Calculated properties

## CoZnO2 (space group R-3m, no. 166), starting from the C2/m structure
SCAN results
net magnetic moment μ: 0.75 μB per atom